Formula & Space group & System & Functional & Remark & Result & experiment \\
\hline
CoF6MgNa2 & R3 & - & CAM-B3LYP & - & computed VBM–CBM gap 8.71 eV & - \\
Bi2CoTi4 & C2/c & neutral Co monovacancy (V_Co), 28-atom cell & DFT-LDA & - & electronic DOS in a window of about ±0.4 eV centered on the Fermi energy 1.139 states/eV per atom & - \\
Hf2InZn(110) surface & P4/mmm & 10.7 Å film & GGA-PBEsol & - & work function φ 4.04 eV & - \\
Hf2S10TaZr2 & P-3m1 & neutral H in an interstitial position (H_i), 45-atom cell & r2SCAN+D3(BJ) & - & maximum host-atom displacement 0.120 Å & - \\
Al4Ba7Ge9 & Fmm2 & neutral Ge monovacancy (V_Ge) (site 2 of 5), 40-atom cell, from the pure elements & GGA-PBEsol & - & E_f 1.55 eV & - \\
Cd4HgS3Se2 & R3m & (010) surface, 8.4 Å film & r²SCAN & - & IP 6.04 eV & - \\
Cr6Ge6Zr & P6/mmm & neutral Ge monovacancy (V_Ge) (site 1 of 3), 39-atom cell & DFT-LDA & - & electronic DOS in a window of about ±0.4 eV centered on the Fermi energy 0.854 states/eV per atom & - \\
B2Hf2In(110) surface & Cmmm & 12.1 Å film & DFT-LDA & doubtful: it includes the strain energy of another functional's geometry & surface energy γ 2.62 J m⁻² & - \\
Cd5PbSe2Sn4Te8 & Amm2 & - & GGA-PBEsol & - & electronic DOS in a window of about ±0.4 eV centered on the Fermi energy 0.205 states/eV per atom & - \\
Br3CsIn & I4/mmm & - & HSE & - & computed largest Eg near the Fermi energy 1.617 eV; computed gap between the highest occupied and lowest unoccupied levels 1.617 eV & - \\
vanadium(II) bromide & P-3m1 & - & r2SCAN+D3(BJ) & not the ground state & length of lattice vector a 3.799 Å; c lattice constant 6.135 Å & a = 3.78, c = 6.23 Å (CdI2 type, 298 K) \\
Al3Co & P-3m1 & - & EAM (force field) & - & G_Hill 50.01 GPa; Young's modulus (Voigt–Reuss–Hill average) 128.8 GPa; elastic constant C11 134.0 GPa; elastic constant C12 67.98 GPa; elastic constant C13 73.79 GPa; elastic constant C33 243.8 GPa & - \\